First-principles data

gaseous RuI(CO)4, name: tetracarbonyliodoruthenium
functional: ωB97M-V without VV10//ωB97X-D3(BJ)
remark: not checked against measurements
electronic contribution to the mean static polarizability: 20.0 Å3

the gas-phase dissociative ionization e⁻ + BH2(NH2) → BH(NH2)⁺ + H + 2 e⁻
functional: CCSD(T)//ωB97X-D3(BJ)
remark: not checked against measurements
0 K thermochemical threshold energy: 11.44 eV

the gas-phase reaction BiCl2I → BiCl2 + I
functional: a collision-limit estimate on PBE0-D3(BJ)
remark: not checked against measurements
log10 of the upper limit to the high-pressure-limit rate constant (s⁻¹) at 200 °C: -5.5
log10 of the upper limit to the high-pressure-limit rate constant (s⁻¹) at 300 °C: -1.7
log10 of the upper limit to the high-pressure-limit rate constant (s⁻¹) at 400 °C: 1.0

gas-phase reaction Mo(OiPr)6 → Mo(OH)(OiPr)5 + propene
functional: ωB97M(2)//PBE0-D3(BJ)
remark: not checked against measurements
enthalpy of activation at 298 K (one step): 219.1 kJ/mol

tantalum(IV) carbide [Fm-3m, cubic], substitutional Si impurity at the C site
functional: PBEsol on r²SCAN geometries
remark: not checked against measurements
defect formation energy of dissolved Si, carbon chemical potential from diamond, Si from its bulk: 3.81 eV

rutile TiO2/SnO2 (100) superlattice, 2 and 1 cation planes in turn, stress-free, space group Pnn2, the ideal rutile cell's axes
functional: LDA
remark: not checked against measurements; the rutile cell can't hold a distortion that may lower it
cell length a: 4.621 Å
b-axis length: 4.616 Å
length of lattice vector c: 3.006 Å
unit-cell volume per formula unit (V/Z): 32.06 Å3

Ta_4 cluster on monolayer MoS2, lowest form found, unreacted with the surface
functional: r²SCAN+rVV10
remark: this method missed its lab check; rests on an intact structure that is metastable against reacting with the surface
energy gain per atom on clustering of isolated adatoms (positive if clustering is favourable): 2.33 eV
ΔE for detaching one adatom to infinite separation on the surface: 3.22 eV
energy per metal atom referenced to the bulk phase of the metal: 2.89 eV
energy released per atom on forming the adsorbed cluster from free gas-phase atoms (positive if exothermic): 5.42 eV

amorphous SiOₓ with x = 1.5 (modelled as Si44O66), one H2 molecule, at one cell's lowest site, centred 3.02 Å from the nearest atom of the undisturbed glass, closest contact H to O 2.67 Å, at rest
functional: r²SCAN+rVV10
remark: the glass is a bond-switching model
molecular Bader charge: 0.00 e
bond length r of the molecule: 0.747 Å
Δr_max of the host atoms: 0.02 Å
glass-network distortion energy ΔE_dist: 0.00 eV

a-InGaZnO (In:Ga:Zn = 4:2:3), O atom (bonded to 3 In; 2.54 Å from the defect) at an O vacancy holding two H (charge +2; as one H on metal and a hydroxyl; the missing O was bonded to 4 In; nearest metals In at 2.1 Å, In at 2.3 Å, In at 2.6 Å, In at 2.6 Å and In at 3.3 Å)
functional: r2SCAN
remark: such values missed their lab check; a learned potential made the glass
electric quadrupole coupling constant C_Q of the O-17 nucleus: 6.48 MHz
EFG asymmetry parameter η: 0.60

reaction CH3NC* + O* → CH2NC* + OH* on the Mo(110) surface
functional: harmonic transition-state theory on rev-vdW-DF2
remark: this method missed its lab check on barriers
log10 of the forward rate constant in s⁻¹ at 200 °C, per site at unit coverages: -4.9
log10 of the forward rate constant in s⁻¹ at 300 °C, per site at unit coverages: -1.9
log10 of the forward rate constant in s⁻¹ at 400 °C, per site at unit coverages: 0.2
base-10 logarithm of the per-site reverse rate constant in s⁻¹ at 300 °C and unit coverages: 8.2

gaseous Al(OH)2⁺, singlet, cation of: dihydroxoaluminium
functional: ωB97X-D3(BJ)
remark: a structure keeps a stray imaginary mode
ZPVE: 0.669 eV
harmonic wavenumber of the highest-frequency mode: 4002 1/cm

a-Al2O3 with a surface OH coverage of 7.2 per nm², reaction O-H* + AlMe2(OiPr) → O-AlMe(OiPr)* + CH4 (AlMe2(OiPr) = isopropoxodimethylaluminium) at a full inhibitor layer of bis(dimethylamino)dimethylsilane (bound by SiMe2(NMe2)2 + H* → SiC4H12N* + C2H7N; 1.8 per nm²), less one molecule per cell,, 1.11 nm² cell, gas at 10 Pa
functional: transition-state theory on optB88-vdW//r²SCAN+rVV10
remark: not checked against measurements; one patch of a glass that a learned potential made; the slab has a lower form; with estimated vibrations
activation energy for reaction out of the adsorbed state from the Arrhenius equation at 250 °C: 0.56 eV
log10 of the first-order rate constant for reaction of the adsorbed species, in s⁻¹, at 250 °C: 8.5
log10 of the backward rate constant (s⁻¹) at 250 °C: -1.4
log10 γ (γ = reaction probability per collision) at 250 °C: 0.0